DFT results

crystal; space group; system; theory; work function [eV]
intermetallic SrMg5; P6/mmm, no. 191; (11-21) surface plane; DFT-r2SCAN; 3.5
intermetallic Sc4AuGa3; P4/mmm, no. 123; (104) surface plane; r2SCAN+rVV10; 3.9
TaW4; R-3m; (01-15) surface; DFT-r2SCAN; 4.8
zirconium beryllium arsenide Zr2BeAs; P2_1/m, no. 11; (20-1) surface plane; DFT-r2SCAN; 3.4
lithium praseodymium germanide Li2PrGe2; I4/mmm, no. 139; (001) surface plane; DFT-r2SCAN; 1.6
A15 Mo3Sn; -; (310) surface plane; DFT-PBEsol; 4.3
uranium cobalt silicide UCo3Si2; C2/m, no. 12; (11-1) surface plane; r2SCAN+rVV10; 3.7
orthorhombic MoRuP; -; (112) surface plane; DFT-r2SCAN; 4.5
BaAu4Zn6; P-6m2; (11-20) surface; DFT-r2SCAN; 3.9
La3TiO; Pm-3m; (111) surface; r2SCAN+rVV10; 3.2
intermetallic Zr2V3Ru; P6_3/mmc, no. 194; (11-22) surface plane; DFT-r2SCAN; 3.8
platinum zinc antimonide PtZnSb; F-43m, no. 216; (110) surface plane; DFT-r2SCAN; 4.7
intermetallic Mg2PdCu3; R-3m, no. 166; (10-17) surface plane; DFT-r2SCAN; 3.8
nickel boride Ni3B; Pnma, no. 62; (301) surface plane, spin-paired calculation; DFT (LDA); 5.3
lanthanum rhodium germanide LaRh3Ge2; P6/mmm, no. 191; (10-11) surface plane; r2SCAN+rVV10; 4.3
VCrGeC; P-3m1, no. 164; (10-12) surface plane; DFT-r2SCAN; 4.2
intermetallic Nb2PtAl3; P6_3/mmc, no. 194; (10-10) surface plane; DFT-r2SCAN; 4.0
YAl2Si2; P-3m1; (0001) surface; DFT-r2SCAN; 4.2
strontium palladium arsenide SrPd2As2; I4/mmm, no. 139; (103) surface plane; r2SCAN+rVV10; 3.8
intermetallic Re2Al; I4/mmm, no. 139; (105) surface plane; DFT-PBEsol; 4.6
hafnium zirconium carbide Hf4ZrC4; C2/m, no. 12; (001) surface plane; DFT-r2SCAN; 3.4
barium manganese germanide BaMn2Ge2; I4/mmm, no. 139; (103) surface plane; DFT-r2SCAN; 3.4
hafnium zirconium nitride HfZr4N; C2/c, no. 15; (110) surface plane; DFT-r2SCAN; 3.4
Ni2O(PO4); Pnma, no. 62; (001) surface plane; DFT-r2SCAN; 6.7